With ωB97M-V//ωB97X-D3(BJ), we obtain for loss of F⁻ from gaseous AsFCl⁻ to give AsCl (remark: not checked against measurements) a dissociation energy at 0 K of 2.52 eV.
Calculations on the gas-phase reaction MoO2Cl2 + NH3 → MoO2Cl(NH2) + HCl with PBE0-D3(BJ) (remark: not checked against measurements) yield a reaction enthalpy at 298 K of 42.0 kJ/mol and a reaction entropy at 298 K and 1 bar of 0 J/(mol K).
Calculations on nickel replacing one cobalt atom in the outermost layer of the (110) surface of CoSi$_2$ terminated by cobalt and silicon with rev-vdW-DF2 yield a height of Ni above the clean surface's top atoms of 0.02 Å, a displacement of Ni from the lattice site of 0.03 Å, a distance from Ni to the nearest Si of 2.32 Å, a Bader charge of Ni of -0.69 e and a largest displacement of a host atom of 0.08 Å.
Calculations on SiH$_2$SiH$_2$(ads) → 2 SiH$_2$(ads) on NbSi$_2$(10$\bar{1}$2) with Si termination with harmonic transition-state theory on r2SCAN+rVV10//rev-vdW-DF2 (remark: the same calculation in rev-vdW-DF2 missed its lab check on barriers) yield a log10 of the backward rate constant in s⁻¹ (300 °C, per site at unit coverages) of 9.1.
Calculations on the H-loss step CH$_3$CH$_2$CH$_2$CH* → CH$_3$CH$_2$CH$_2$C* + H* on the ScSi(010) slab (Sc/Si-terminated, bulk cell edges c < a < b) with optB88-vdW//rev-vdW-DF2 (remark: not checked against measurements; the program warned about an electronic state) yield a reaction energy (each species adsorbed separately) of -0.23 eV.
With r2SCAN, we obtain for an In atom (bonded to 5 O; to 6 O without the defect; 2.45 Å from the defect) at an O vacancy holding two H (charge +2; as one H on metal and a hydroxyl; the missing O was bonded to 1 In and 2 Zn; nearest metals Zn at 1.9 Å, In at 2.2 Å, Zn at 2.4 Å, In at 3.1 Å and Zn at 3.6 Å) in amorphous In-Ga-Zn oxide (In:Ga:Zn = 2:1:3) (remark: such values missed their lab check, which had only other elements; a learned potential made the glass; the sign means little, as η is near 1) a quadrupole coupling C_Q of ¹¹⁵In of -90 MHz and a field-gradient asymmetry η of 0.99.
With PBEsol, we obtain for polar orthorhombic (Pca21) ZrO$_2$ with Er on 6.25% of the cation sites and compensating vacancies on 1.56% of the O sites ((001) film, +2% biaxial strain, one Zr$_{30}$Er$_2$O$_{63}$ SQS) (remark: not checked against measurements) a lattice constant a of 5.370 Å, a lattice constant b of 5.166 Å and a lattice constant c of 5.036 Å.
With LDA, we obtain for polar orthorhombic (Pca21) Hf$_{0.5}$Zr$_{0.5}$O$_2$ with Mg on 3.12% of the cation sites and compensating vacancies on 1.56% of the O sites (polar-phase (001) in-plane lattice, ε$_∥$ = 0%, this phase in its lowest-energy epitaxial orientation, single quasirandom Zr$_{16}$Hf$_{15}$MgO$_{63}$ supercell) (remark: not checked against measurements) an energy relative to the polar Pca21 film of 0.0 meV per formula unit.
Calculations on the gas-phase dissociation SiCl2(OEt) → SiCl(OEt) + Cl with B2GP-PLYP-D3(BJ)//ωB97X-D3(BJ) (remark: not checked against measurements) yield a bond dissociation energy at 0 K of 2.68 eV.
With r2SCAN, we obtain for a Ga atom (bonded to 4 O; 2.49 Å from the defect) at interstitial H (charge -1; as a hydroxyl; nearest metals Ga at 2.5 Å, Zn at 2.6 Å, Ga at 2.6 Å, In at 2.8 Å and Ga at 3.0 Å) in amorphous InGaZnO4 (cooled at 270 K/ps) (remark: such values missed their lab check; a learned potential made the glass; metals trap two of the electrons, and in HSE06 such forms are almost never as stable as charge +1; includes a lasting rearrangement of the glass; the sign means little, as η is near 1) a quadrupole coupling C_Q of ⁷¹Ga of -22.0 MHz and a field-gradient asymmetry η of 0.92.
Calculations on CCCC dissociation (CCCC* → 2 C2*) on the Si termination of PtSi(011) (b < a < c setting) with harmonic transition-state theory on RPBE//rev-vdW-DF2 yield a log10 of the forward rate constant in s⁻¹ (200 °C) of -21.7, a log10 of the forward rate constant in s⁻¹ (300 °C) of -15.7, a log10 of the forward rate constant in s⁻¹ (400 °C) of -11.4 and a log10 of the backward rate constant in s⁻¹ (300 °C, per site at unit coverages) of 2.4.
With DD-PBE0 on HSE06 geometries, we obtain for a nitrogen vacancy defect neighboring a titanium-for-silicon substitution in β-Si$_3$N$_4$ (space group P6$_3$/m) (charge -3, spin 1, on the N site with 3 Si at a mean 1.74 Å, about Cs symmetry, nucleus: Si with 4 N at 1.71 to 1.75 Å, 5.14 Å from the atom with the most spin, mean of 2 alike) (remark: the ground state is unsure) a net spin on the atom (in its Voronoi cell) of 0.003 electrons.
With ωB97X-D3(BJ), we obtain for gaseous La(vinyl)Cl2⁻ (doublet, anion of: dichloro(vinyl)lanthanum) a zero-point energy of 1.129 eV, a lowest harmonic wavenumber of 32 cm-1 and a highest harmonic wavenumber of 3120 cm-1.
Calculations on a single W adatom on Ru(0001) with a quarter monolayer of S with transition-state theory on PBEsol (remark: not checked against measurements; the added element's arrangement is assumed; the prefactor is assumed, and may be tenfold off) yield a rate per path of hopping in the easiest direction (25 °C) of 0.00029 s⁻¹, a rate per path of hopping in the easiest direction (100 °C) of 0.70 s⁻¹, a rate per path of hopping in the easiest direction (250 °C) of 5400 s⁻¹ and a rate per path of hopping in the easiest direction (400 °C) of 820000 s⁻¹.
Calculations on Si-terminated C54 TiSi2(010) under a thin melt-quenched SiO2 layer (layer of 39 atoms per nm², mean of 2 samples, cut with its top layer 0.72 Å above the next (Ti) layer, 163 Å² surface cell, with a the shortest axis and c the longest) with r2SCAN (remark: not checked against measurements; a learned potential made the layer; the bare face reconstructs in this cell) yield a fraction of reflected electrons that keep their in-plane wavevector of 0.36 and a fraction of electrons reflected into another band of 0.52.
Calculations on an N atom (bonded to 3 Si at 1.72 to 1.75 Å; 3.2 Å from the defect's centre; 3.3 Å into the amorphous Si3N4 from the interface at the Ga face (0001) of GaN) at an N vacancy (charge +1; 3.7 Å into the amorphous Si3N4 from the interface at the Ga face (0001) of GaN) in a stack of Si$_3$N$_4$/GaN (polar faces) with PBEsol ΔSCF on HSE06 geometries (remark: atoms' shifts narrowly missed their lab check; one small model of the interface; includes a wider rearrangement of the stack; includes this model's interface dipole) yield a core-level N 1s binding-energy shift (relative to the mean line inside the GaN without the defect) of 0.09 eV, an initial-state part of the N 1s shift (relative to the mean line inside the GaN without the defect) of -0.70 eV and a final-state (screening) part of the N 1s shift (relative to the mean line inside the GaN without the defect) of 0.79 eV.
Calculations on tetrakis(tert-butoxo)hafnium adsorbed on a full inhibitor layer of bis(dimethylamino)dimethylsilane (bound by SiMe2(NMe2)2 → SiC4H12N* + C2H6N*; 1.3 per nm²) on clean W(110) surface (slab cell with a surface area of 1.48 nm²) with transition-state theory on optB88-vdW//r2SCAN+rVV10 (remark: not checked against measurements; with estimated vibrations) yield a log10 of the rate constant of molecular desorption in s⁻¹ (150 °C) of 8.2, a log10 of the rate constant of molecular desorption in s⁻¹ (250 °C) of 10.7 and a log10 of the rate constant of molecular desorption in s⁻¹ (350 °C) of 12.3.
With r2SCAN + Boltzmann transport with a constant relaxation time, we obtain for Lu5Tl3 (space group P63/mcm) (r2SCAN structure) (remark: this method missed its lab check on Hall coefficients for a constant mean free path; the mean Hall coefficient's sign depends on the scattering that is assumed) an ordinary weak-field Hall coefficient at 295 K (negative if electron-like) (field along a) of -7.63 ×10⁻¹⁰ m³/C, an ordinary weak-field Hall coefficient at 295 K (negative if electron-like) (field along c) of 0.999 ×10⁻¹⁰ m³/C and an ordinary weak-field Hall coefficient at 295 K (negative if electron-like) (averaged over directions) of -4.75 ×10⁻¹⁰ m³/C.
With scalar-relativistic LDA, we obtain for a neutral Mg atom interacting with a neutral Sr atom in vacuum (lowest state found, referenced to the free atoms) (remark: not checked against measurements) an interaction energy (3 Å apart) of 0.267 eV, an interaction energy (3.25 Å apart) of -0.038 eV, an interaction energy (3.5 Å apart) of -0.181 eV and an interaction energy (3.75 Å apart) of -0.232 eV.
With harmonic transition-state theory on RPBE//rev-vdW-DF2, we obtain for the reaction BH2OC(CH3)(CHC(CH3)(O))* → acac* + BH2* on Rh(111) (acac: acetylacetonate) (remark: the reactant is unbound in this method, so this means little) a log10 of the forward rate constant in s⁻¹ (200 °C) of 6.8, a log10 of the forward rate constant in s⁻¹ (300 °C) of 7.9 and a log10 of the forward rate constant in s⁻¹ (400 °C) of 8.6.
With RPBE//rev-vdW-DF2, we obtain for CH$_3$C(CH$_2$)CH$_2$ adsorbed on the Cu (111) facet (remark: the same calculation in rev-vdW-DF2 missed its lab check) a formation energy (against CH4(g) and H2(g)) of 4.88 eV.
With ωB97M-V//ωB97X-D3(BJ), we obtain for the Se(NH$_2$)⁺ + Br dissociation pathway of isolated SeBr(NH$_2$)⁺ (remark: not checked against measurements; spin-contaminated) a dissociation energy at 0 K of 1.95 eV.
Calculations on the first intermediate in the aqueous cleavage of the Si-O bond of Si(OH)2-O in the ring Si(OH)2O(Si(OH)2O)2 (a cluster model of strained SiO2) by acid hydrolysis with H3O⁺ (3 further explicit waters, etchant at 1 mol/L, associative path; at this point: adduct) with B3LYP-D4/C-PCM yield a Si-O distance (bond to the leaving group) of 1.660 Å.
Calculations on the reaction SiCl2(g) + Cl* → SiCl3* (insertion in a surface bond) at a surface Si atom on chlorine-passivated silicon (001) 2×1 surface at +3.0% strain parallel to the surface (lateral cell area of 2.51 nm²) with RPBE//r2SCAN+rVV10 (remark: not checked against measurements) yield an activation barrier (from the adsorbed state) of 0.74 eV, a transition-state energy (relative to the separated reactants) of 0.89 eV, a reverse barrier of 1.39 eV and an overall barrier (largest rise from any state to a later one) of 0.89 eV.